Simulation summary

- amorphous hydrogenated silicon carbonitride (a-SiCN:H) containing 21 at.% hydrogen (Si46N32C26H28 model), reaction Si-N + HCl → Si-Cl + H-N of one molecule with one Si-N bond, one reaction site picked for a low-lying product, bond length 1.79 Å, first shell of the attacked Si: 1 H and 3 N, of the leaving N: 3 Si at 89° and 120° to the bond: r2SCAN+rVV10 (remark: the glass is a bond-switching model; this glass's gap and easiest reactions may be those of defects; the highest of 2 saddles) zero-point correction to the transition-state energy (relative to the free gas and the empty glass) -0.01 eV
- (001)-(2×1) surface of Ge, clean away from the reaction site, reaction SiCl3* → SiCl2* + Cl* (decomposition of an adsorbed fragment; the group's Cl moves to a surface Ge atom that is bonded to its site, and its Si atom bonds to a surface Ge atom that is bonded to its site) at neighbouring atoms of two dimers in one row (Ge-SiCl3 and Ge-Cl), A = 2.56 nm² per surface cell: transition-state theory on r2SCAN+rVV10 (remark: this method missed its lab check on barriers; a state with two lone dangling bonds may have a lower, spin-polarized form) log10 of the rate constant of crossing the barrier in s⁻¹ (300 °C) 3.8, log10 of the rate constant of crossing the barrier in s⁻¹ (400 °C) 5.1, log10 of the rate constant of crossing the barrier in s⁻¹ (500 °C) 6.1
- *MoO2I2 → *MoO2I + *I on NH*-precovered Mo(110), 10.7 NH* nm⁻², in-plane cell area 1.12 nm²: harmonic transition-state theory on r2SCAN+rVV10//rev-vdW-DF2 (remark: the same calculation in rev-vdW-DF2 missed its lab check on clean surfaces' barriers; the layer rearranges into a higher form than its reference, and a lower one may exist; may be too fast, as any rise to the separated fragments isn't counted) log10 of the forward rate constant in s⁻¹ (200 °C) -0.1, log10 of the forward rate constant in s⁻¹ (300 °C) 2.2, log10 of the forward rate constant in s⁻¹ (400 °C) 3.7, log10 of the reaction probability per collision from the gas (300 °C, if the layer doesn't block it) 0.0
- Hf0.5Zr0.5O2:La (Pca2₁, 12.5% cation-site substitution, 3.12% of O sites vacant for charge balance), ε_xx = ε_yy = -2% referred to the polar phase's (001) plane, this phase's own lowest-energy orientation, one SQS realization, Hf14Zr14La4O62: r2SCAN+rVV10 (remark: not checked against measurements) energy relative to the monoclinic film -37.9 meV per formula unit
- magnesium monoxide, Au_{Mg} defect, charge +2, spin 1/2, about D4h symmetry, nucleus: Au with 6 O at 2.02 to 2.21 Å, part of the defect and with the most spin: PBEsol on HSE06 geometries (remark: transition-metal guests' couplings missed their lab check; the orbital term is left out, and may be large) isotropic ¹⁹⁷Au hyperfine coupling a -30.4 MHz, axial ¹⁹⁷Au hyperfine coupling b (A∥ = a + 2b) 17.0 MHz
- m-zirconium oxide, (Ga_{Zr} + C_{O}) complex, charge +3, on the O site with 3 Zr at 2.05 to 2.16 Å, atom: O with 1 C at 1.28 Å and 2 Zr at 2.17 to 2.43 Å, 1.3 Å from the defect: PBEsol ΔSCF on r2SCAN geometries (remark: such values missed their lab check) core-level O 1s binding-energy shift (relative to the same site in the perfect crystal) 3.26 eV, core-level O 1s binding-energy shift (relative to the mean over O's sites in the perfect crystal) 3.04 eV
- monoclinic hafnium dioxide (space group P21/c), (Ta_{Hf} + C_{O}) complex, net charge 0, electron spin 1/2, host O site with 4 bonds to Hf averaging 2.20 Å, symmetry close to C1: hybrid DFT (HSE06) (remark: this charge is never the stable one) net spin on all the C atoms 0.69 electrons, net spin on all the Hf atoms 0.11 electrons, net spin on all the O atoms 0.21 electrons, net spin on all the Ta atoms -0.01 electrons
- amorphous In-Ga-Zn oxide (In:Ga:Zn = 4:1:1), O atom (bonded to 1 In, 1 Ga and 1 Zn; to 2 In, 1 Ga and 1 Zn without the defect; 1.89 Å from the defect) at interstitial H (charge -1; as a hydroxyl; nearest metals In at 2.4 Å, Ga at 2.5 Å, In at 2.5 Å, In at 2.6 Å and Zn at 2.7 Å): DFT (r2SCAN) (remark: not checked against measurements; a learned potential made the glass; it may ionize in a larger cell; metals trap two of the electrons, and in HSE06 such forms are almost never as stable as charge +1; includes a lasting rearrangement of the glass; without the cell's charged background, about 0.2 eV higher per unit of positive charge; with the core hole its sign may differ) initial-state O 1s binding-energy shift (relative to its element's mean in the defect-free film) 0.04 eV, initial-state O 1s binding-energy shift (relative to the same atom without the defect) -0.03 eV
- O vacancy with added F near the interface of orthorhombic Hf0.5Zr0.5O2(100) on amorphous SiO2, 1.8 Å deep in the o-phase Hf0.5Zr0.5O2, relative to interface 2: hybrid DFT (HSE06) (remark: one site in one model; not checked against measurements) binding energy (positive if bound) relative to interstitial F 3.5 Å into the orthorhombic Hf0.5Zr0.5O2 (Fermi level at the VBM of orthorhombic Hf0.5Zr0.5O2) 3.45 eV, binding energy (positive if bound) relative to interstitial F 3.5 Å into the orthorhombic Hf0.5Zr0.5O2 (Fermi level at mid-gap of orthorhombic Hf0.5Zr0.5O2) 3.45 eV, binding energy (positive if bound) relative to interstitial F 3.5 Å into the orthorhombic Hf0.5Zr0.5O2 (Fermi level at the CBM of orthorhombic Hf0.5Zr0.5O2) -1.07 eV
- non-crystalline In-Ga oxide of metal composition In:Ga = 2:1, In atom (bonded to 5 O; to 6 O without the defect; 2.41 Å from the defect) at an O vacancy (charge 0; the missing O was bonded to 4 In; nearest metals In at 1.8 Å, In at 1.9 Å, In at 2.4 Å, In at 2.5 Å and Ga at 3.5 Å): LAK on r2SCAN geometries (remark: such values missed their lab check, which had only other elements; a learned potential made the glass; the sign means little, as η is near 1) quadrupole coupling C_Q of ¹¹⁵In -262 MHz
- the reaction Ru(acac)2(CO)2* → Ru(CH3C(O)CC(CH3)O)(acac)(CO)2* + H* on Al-terminated RuAl(100) precovered with 1.9 CH3CH(CH2)CH3 per nm², 1.61 nm² cell, acac: acetylacetonate: rev-vdW-DF2 C-H distance in the transition state (breaking bond) 1.57 Å, magnitude of the transition state's imaginary frequency (rigid slab) 1084 cm-1, net Bader charge on the adsorbate in the transition state -3.79 e, zero-point correction to the forward barrier -0.18 eV
- germanium-doped P6₃mc ZnO with 2.08% substitution on the zinc sublattice (8.8×10²⁰ dopant atoms/cm³), periodic impurity array (q = 0), undoped r2SCAN latt. params., site sym. 3m, w/o SOC: TASK on r2SCAN geometries (remark: the same calculation in HSE06 missed its lab check; the Fermi level is uncertain) Fermi level above the valence band edge 3.288 eV, rise of the absorption edge 1.405 eV
- OH-terminated 4H-SiC(0001) (one OH per surface Si atom), surface O atom (bonded to H and Si, and to Al of the adsorbate; donating an H bond to O; 0.1 Å above the adsorbate-free surface's top heavy atom) beside intact adsorbed AlMe3, adsorbate coverage of 1.02 per nm²: PBEsol ΔSCF on r2SCAN+rVV10 geometries (remark: its lab check passed, but had no case like this; an idealized termination) core-level O 1s binding energy (from the vacuum level of the adsorbate-free surface, calibrated to one measured line) 537.22 eV
- amorphous Ga-Zn oxide (Ga:Zn = 1:1), Zn atom (neighbours O at 1.84, 1.90 and 1.97 Å; nearest metal Ga at 3.05 Å), defect-free, quenched sample 3: DFT (r2SCAN) (remark: not checked against measurements; a learned potential made the glass) initial-state Zn 1s binding-energy shift (relative to its element's mean in the defect-free film) 0.62 eV
- cubic CdMg3Te4 (space group P-43m), Nb_{Mg} defect, ordered phase of the alloy: DD-RSH-CAM (remark: spin-orbit coupling matters here, and is left out; less sure for a partly filled d or f shell; a charge may not be stable) transition level above valence band (0/-1) 3.23 eV, transition level below conduction band (0/-1) 0.12 eV, transition level above valence band (-1/-2) 3.33 eV, transition level below conduction band (-1/-2) 0.02 eV
- amorphous mixed oxide of indium, gallium and zinc in the atomic proportions 1:4:1, O atom (bonded to 3 Ga; 3.16 Å from the defect) at interstitial H (charge -1; as a hydroxyl; nearest metals Ga at 2.3 Å, Ga at 2.5 Å, Ga at 2.5 Å, Ga at 2.6 Å and Ga at 2.7 Å): LAK on r2SCAN geometries (remark: such values missed their lab check; a learned potential made the glass; it may ionize in a larger cell; metals trap two of the electrons, and in HSE06 such forms are almost never as stable as charge +1) quadrupole coupling C_Q of ¹⁷O 4.39 MHz
- HfH(NH2)Cl2* → HfH(NH2)Cl* + Cl* on Hf/N-terminated HfN(100): rev-vdW-DF2 (remark: this method missed its lab check) activation barrier from the adsorbed reactant 0.93 eV
- reaction of SiF3-SiH3 with H2O2/NH3 in water (Si-Si bond oxidation, silicon cluster model), multi-step oxidation pathway, 3 extra explicit waters, 1 mol L⁻¹ pre-associated etchant: ωB97M-V/C-PCM//B3LYP-D4 (remark: this method missed its lab check) Gibbs energy of the reactant complex relative to the separated reactants (25 °C) 29.1 kJ/mol, Gibbs energy of the first transition state relative to the separated reactants (Si-O forms, 25 °C) 35.1 kJ/mol, Gibbs energy of the first intermediate relative to the separated reactants (adduct, 25 °C) 37.7 kJ/mol, Gibbs energy of the second intermediate relative to the separated reactants (adduct, 25 °C) -11.9 kJ/mol, Gibbs energy of the third transition state relative to the separated reactants (Si-O forms, Si-Si breaks, O-O breaks and H transfer, 25 °C) 23.6 kJ/mol, Gibbs energy of the product complex relative to the separated reactants (25 °C) -569.8 kJ/mol
- non-crystalline In-Ga oxide of metal composition In:Ga = 1:2, O atom (bonded to 1 In and 2 Ga; 2.83 Å from the defect) at interstitial H (charge +1; as a hydroxyl; nearest metals Ga at 2.4 Å, In at 2.6 Å, In at 2.7 Å, In at 2.9 Å and Ga at 3.1 Å): HSE06 on r2SCAN geometries (remark: such values missed their lab check; a learned potential made the glass; the sign means little, as η is near 1) quadrupole coupling C_Q of ¹⁷O -4.74 MHz
- amorphous Ga-Zn oxide (Ga:Zn = 5:1), Ga atom (bonded to 5 O at 1.84 to 2.03 Å), defect-free, quenched sample 5: LAK on r2SCAN geometries (remark: such values missed their lab check; a learned potential made the glass; the sign means little, as η is near 1) quadrupole coupling C_Q of ⁷¹Ga -14.0 MHz
- bare (111)-oriented aluminum surface, ordered monolayer of the phosphonic acid C8H19O3P (R-PO(OH)2 → RPO3* + H2, R = octyl), 4.84 molecules per square nanometre, with 1 in the computational cell: rev-vdW-DF2 (remark: this kind of calculation missed its lab check; the molecules pull a cation off the surface, and may etch it) monolayer thickness (from the uncoated surface's top atom to the molecules', not counting H) 12.3 Å
- amorphous mixed oxide of indium, gallium and zinc in the atomic proportions 4:2:3, Ga atom (neighbours O at 1.85, 1.94, 1.98 and 2.09 Å; H at 1.69 Å; nearest metal Zn at 2.82 Å; 1.69 Å from the defect) at an O vacancy holding one H (charge 0; as H on metal; the missing O was bonded to 2 In and 1 Zn; nearest metals Zn at 1.9 Å, In at 1.9 Å, In at 2.9 Å, In at 2.9 Å and Ga at 3.2 Å): HSE06 on r2SCAN geometries (remark: a learned potential made the glass; this form is never the stable one in HSE06) net s spin on the atom (in its PAW sphere) 0.014 electrons, net p spin on the atom (in its PAW sphere) 0.021 electrons, net d spin on the atom (in its PAW sphere) 0.007 electrons
- reaction Ru(MeCp)2* → Ru(MeCp)* + (MeCp)* on Ru(0001) precovered with 1.3 (MeCp) per nm², in-plane cell area 1.59 nm²: r2SCAN+rVV10//rev-vdW-DF2 (remark: the same calculation in rev-vdW-DF2 missed its lab check on clean surfaces' barriers; DFT didn't follow the whole path) activation barrier from the adsorbed reactant 1.55 eV, energy of the transition state relative to the gas-phase reactant 0.25 eV
- uncovered (111) face of In2O3 in its bixbyite form, surface In atom (bonded to 5 O, and to S of the adsorbate; 1.2 Å below the adsorbate-free surface's top heavy atom) beside intact adsorbed EtSH, adsorbate coverage of 0.56 per nm²: r2SCAN ΔSCF on r2SCAN+rVV10 geometries (remark: its lab check passed, but had no case like this; its calibration, in a metal, may not carry over; at best metastable, as a reacted form is lower) core-level In 3d5/2 binding energy (from the vacuum level of the adsorbate-free surface, calibrated to one measured line) 449.60 eV
- Mo(CO)6* → Mo(CO)5* + CO* on tetragonal MoSi2(112) (Si-terminated) with 4.8 CH3/nm² preadsorbed, in-plane cell area 1.65 nm²: r2SCAN+rVV10//rev-vdW-DF2 (remark: the same calculation in rev-vdW-DF2 missed its lab check on clean surfaces' barriers; the surface itself rearranges; the layer rearranges into a higher form than its reference, and a lower one may exist) activation barrier from the adsorbed reactant 3.01 eV, energy of the transition state relative to the gas-phase reactant 2.61 eV
- gaseous BMe3(thf)⁺, doublet, cation of: trimethyl(tetrahydrofuran)boron: ωB97X-D3(BJ) Hirshfeld charge on the B atom 0.19 e, least positive Hirshfeld charge on one methyl ligand -0.01 e, most positive Hirshfeld charge on one methyl ligand 0.21 e, Hirshfeld charge on the tetrahydrofuran ligand 0.61 e, Hirshfeld spin population on the B atom 0.12, lowest Hirshfeld spin population on one methyl ligand 0.06
- non-crystalline Ga-Zn oxide of metal composition Ga:Zn = 1:5, O atom (neighbours Zn at 1.88 Å (which has 3 O), Ga at 1.94 Å (4 O), Zn at 2.13 Å (5 O), Zn at 2.15 Å (4 O); 2.12 Å from the defect) at an O vacancy (charge +2; the missing O was bonded to 4 Zn; nearest metals Zn at 1.9 Å, Zn at 2.0 Å, Zn at 2.3 Å, Zn at 2.4 Å and Ga at 2.9 Å), smeared by 1 eV, energy axis anchored to the peak position measured for ZnO: LAK with a full core hole on r2SCAN geometries (remark: not checked against measurements; a learned potential made the glass) peak cross-section of the O K-edge absorption (1st of 2 peaks) 1.04 Mb, peak cross-section of the O K-edge absorption (2nd of 2 peaks) 0.52 Mb
- amorphous InGaZnO4, O atom (bonded to 2 In and 1 Ga; 2.80 Å from the defect) at an O vacancy with one H 4.1 Å away (charge -1; as H on metal; the missing O was bonded to 2 Ga and 1 Zn; the metals nearest to the vacant site are In at 2.0 Å, In at 2.1 Å, In at 2.4 Å, Ga at 2.8 Å and Ga at 3.5 Å): HSE06 on r2SCAN geometries (remark: such values missed their lab check; a learned potential made the glass; it may ionize in a larger cell; metals trap two of the electrons, and in HSE06 such forms are almost never as stable as charge +1) quadrupole coupling C_Q of ¹⁷O 5.96 MHz
- Ir interstitial in a-InGaZnO4, lowest-energy site per supercell, averaged over supercells: PBEsol on r2SCAN geometries (remark: not checked against measurements; a learned potential made the glass; charge or spin leaves the guest in some cells; a charge between them is left out, as it didn't stay on the guest; inside a band) transition level above valence band (+3/-1) 1.24 eV
- gallium monoarsenide, (Zn_{Ga} + Si_{As}) complex, charge -1, spin 1/2, about C3v symmetry, nucleus: As with 4 Ga at 2.45 to 2.46 Å, 8.05 Å from the atom with the most spin, mean of 3 alike: PBEsol on HSE06 geometries (remark: the isotropic part lacks core polarization; in a test radical the isotropic part was over 25% off the all-electron value) isotropic ⁷⁵As hyperfine coupling a 7.97 MHz, axial ⁷⁵As hyperfine coupling b (A∥ = a + 2b) 5.31 MHz
- wurtzite AlN (space group P63mc), Mg on Al's site next to Ti on Al's site, in its lowest form at each charge: hybrid DFT (HSE06) (remark: not checked against measurements) relaxation volume (charge -1, Fermi level at the valence band top) 9.6 Å³, relaxation volume (charge -1, Fermi level at the conduction band bottom) 2.6 Å³, slope of the formation energy with tensile biaxial strain in the (001) plane (charge -1, Fermi level at the valence band top) -372 meV/%, slope of the formation energy with tensile strain under uniaxial stress along [100] (charge -1, Fermi level at the valence band top, minimum over orientations) -135 meV/%, slope of the formation energy with tensile strain under uniaxial stress along [100] (charge -1, Fermi level at the valence band top, maximum over orientations) -127 meV/%
- the gas-phase abstraction Rh(MeCp)(chd) + Br → Rh(cyclo[CH2CHCHCHCHCH])(MeCp) + HBr, chd: 1,3-cyclohexadiene: ωB97X-D3(BJ) Hirshfeld charge on the Rh in the first product 0.30 e, Br-H distance (new bond in the second product) 1.42 Å, Br-H Mayer bond order (new bond in the second product) 0.99, Hirshfeld charge on the Br in the second product -0.10 e